Computed values

1. monoclinic Ca4 Mg1 O5 [C2/m, no. 12]: r²SCAN net magnetization 0.00 Bohr magnetons per atom
2. trigonal Li2 Mo1 O8 P2 [P-3, no. 147]: r2SCAN+U cell volume per atom 11.5 Å³ per atom